Calculated properties

YGa3 (space group Pm-3m), (111) surface, 9.7 Å film / LDA / E_vac − EF: 3.88 eV